First-principles data

Crystal	Symmetry	Functional	Result
Sc6P5Se	C2/m	r2SCAN meta-GGA	stiffness coefficient c46 16.8 GPa
Y5PtS4	I4/mmm	r2SCAN meta-GGA	stiffness coefficient c11 156 GPa; stiffness coefficient c12 95.9 GPa; stiffness coefficient c13 41.9 GPa; stiffness coefficient c33 142 GPa; stiffness coefficient c44 34.5 GPa; stiffness coefficient c66 90.5 GPa
La2OS2	P21/c	r2SCAN meta-GGA	stiffness coefficient c11 123 GPa; stiffness coefficient c12 63.8 GPa; stiffness coefficient c13 43.9 GPa; stiffness coefficient c22 123 GPa; stiffness coefficient c23 63.5 GPa; stiffness coefficient c33 141 GPa
InGe2TaO8	I-4m2	r2SCAN meta-GGA	stiffness coefficient c11 381 GPa; stiffness coefficient c12 95.9 GPa; stiffness coefficient c13 152 GPa; stiffness coefficient c33 463 GPa; stiffness coefficient c44 81.1 GPa; stiffness coefficient c66 43.1 GPa
BaCaZnSb2 (barium calcium zinc antimonide)	No. 36	r2SCAN+rVV10	stiffness coefficient c11 90.4 GPa; stiffness coefficient c12 35.3 GPa; stiffness coefficient c13 21.8 GPa; stiffness coefficient c22 76.6 GPa; stiffness coefficient c23 18.3 GPa; stiffness coefficient c33 61.8 GPa
Cr3FeP4	Pm	r2SCAN meta-GGA	stiffness coefficient c11 247 GPa; stiffness coefficient c12 48.1 GPa; stiffness coefficient c13 66.2 GPa; stiffness coefficient c22 180 GPa; stiffness coefficient c23 66.3 GPa; stiffness coefficient c33 248 GPa
intermetallic La4InBi	No. 15	r2SCAN meta-GGA	stiffness coefficient c46 -1.5 GPa
Sc5HfC4	C2/m	r2SCAN meta-GGA	stiffness coefficient c44 74.2 GPa; stiffness coefficient c55 72.3 GPa; stiffness coefficient c66 97.8 GPa; stiffness coefficient c15 -1.9 GPa; stiffness coefficient c25 -4.1 GPa; stiffness coefficient c35 -1.2 GPa